Simulation summary

Formula	Theory	Remark	Energy of reaction with all species adsorbed separately [eV]
MoO(OH)Br$_2$(ads) → MoO$_2$Br$_2$(ads) + H(ads) on tetragonal MoSi$_2$(110) (Mo/Si termination)	optB88-vdW//rev-vdW-DF2	this method puts whole depositions too far uphill	-0.04